Calculated properties

## Mn_6 on clean Ti-terminated TiN(111), lowest form found, unreacted with the surface
r2SCAN+rVV10 results
remark: this method missed its lab check; a larger cell may hold a lower, longer shape; the slab's magnetism may be an artefact
binding energy per atom against isolated adatoms (positive if bound): 0.38 eV
energy to detach one atom as an isolated adatom: 0.93 eV
binding energy per atom against free atoms (positive if bound): 3.43 eV
energy to split into adsorbed clusters of 4 and 2 atoms: 1.09 eV
energy to split into adsorbed clusters of 3 and 3 atoms: 0.56 eV